Calculated properties

LaY5Ag6 in Cmmm by r2SCAN meta-GGA → E_form -0.30 eV atom⁻¹
tetragonal La₂Bi₂Ti₃O₁₂ in I4/mmm by r2SCAN meta-GGA → ρ_calc 7.12 g/cm3
tetragonal FeCoPd₄ in P4/mmm by r2SCAN meta-GGA → Co–Pd nearest-neighbor distance 2.62 Å, Fe–Pd nearest-neighbor distance 2.63 Å
cubic Sc₂Ru₃Sn₅ in I4̄3m by r2SCAN meta-GGA → interband ε_2 at 0.5 eV 23, interband ε_2 at 0.75 eV 15, interband ε_2 at 1 eV 13, interband ε_2 at 1.25 eV 11, interband ε_2 at 1.5 eV 14, interband ε_2 at 2 eV 17
M-type LuTaO4 in C2/c by r2SCAN shifted to the HSE06 gap → n (E ∥ b, λ = 589 nm) 2.07, refractive index at 589 nm in a direction 53° from the a axis 2.07, 589 nm refractive index for polarization 12° off the c-axis 2.17
SrGeN2 in I-42d by r2SCAN meta-GGA → m_e* 0.31 mₑ
LaTl2Sn in P4/mmm by r2SCAN meta-GGA → real part of the relative permittivity at 633 nm -16, imaginary dielectric function ε_2(633 nm) 18
tetragonal Pt₄AgAu₄ in I4/mmm by r2SCAN meta-GGA → mean interband ε″ (800–2500 nm) 37